Computed values

The (001) surface of YAgSi (space group Pnma) (11.9 Å film) was studied in PBEsol, where its near-Fermi-level density of states (DOS, window half-width ≈ 0.2 eV) equals 0.431 states/eV per atom. Y_Te⁰ in CaYTeSe (space group R3m) (28-atom simulation cell, with respect to the elemental phases) was studied in PBEsol, where its formation energy equals 6.0 eV.